DFT results

Compound; Space group; Functional; Result
Zr6CON2; R3; r²SCAN; "second-order elastic constant C11 345 GPa; second-order elastic constant C12 123 GPa; second-order elastic constant C13 114 GPa; second-order elastic constant C33 352 GPa; second-order elastic constant C44 112 GPa; second-order elastic constant C14 -3.5 GPa"
Tl3B3S10; #2; r²SCAN; "second-order elastic constant C24 -10.8 GPa; second-order elastic constant C25 -1.9 GPa; second-order elastic constant C26 4.9 GPa; second-order elastic constant C34 -14.7 GPa; second-order elastic constant C35 -7.4 GPa; second-order elastic constant C36 5.3 GPa"
Zr2As; Pnma; r²SCAN; "second-order elastic constant C11 212 GPa; second-order elastic constant C12 103 GPa; second-order elastic constant C13 61.6 GPa; second-order elastic constant C22 210 GPa; second-order elastic constant C23 94.0 GPa; second-order elastic constant C33 226 GPa"
Sr3PtGa3; #12; r²SCAN; "second-order elastic constant C11 56.1 GPa; second-order elastic constant C12 27.5 GPa; second-order elastic constant C13 27.4 GPa; second-order elastic constant C22 59.5 GPa; second-order elastic constant C23 41.3 GPa; second-order elastic constant C33 74.7 GPa"